DFT results

1. gaseous HfCl3(Me-amd)⁺, doublet, cation of: trichloro(N,N'-dimethylacetamidinato)hafnium: ωB97X-D3(BJ) q_Hirshfeld(Hf) 0.69 e, lowest Cl Hirshfeld atomic charge -0.14 e, maximum Cl partial atomic charge (Hirshfeld) -0.13 e, Hirshfeld charge on the N,N'-dimethylacetamidinato ligand 0.71 e, Hirshfeld spin population on the Hf atom 0.01, min. Hirshfeld spin on one Cl atom 0.00
2. H₂O on unpassivated, bare Re(0001), coverage 0.95 per nm², intact: rev-vdW-DF2 (remark: the same calculation in r2SCAN+rVV10 missed its lab check) Ead (negative values indicate attraction to the surface) -0.58 eV
3. CHCCC adsorbed on the Ru(101̄5) surface: rev-vdW-DF2 adsorbate net charge from Bader charge analysis -1.09 e, work function change upon adsorption at one adsorbate per 1.35 nm² -0.09 eV, highest harmonic wavenumber of the adsorbate 3016 cm⁻¹
4. the reaction Al(iPr-amd)Cl* → Al(iPr-amd)* + Cl* on Al-terminated θ-CuAl2(001), iPr-amd: N,N'-diisopropylacetamidinate: rev-vdW-DF2 Al-Cl bond length in the transition state (breaking bond) 2.83 Å, magnitude of the TS imaginary frequency with the slab atoms held fixed 69 cm⁻¹, net charge on the adsorbate at the saddle point (Bader partitioning) -0.45 e, zero-point vibrational energy correction to the forward reaction barrier 0.01 eV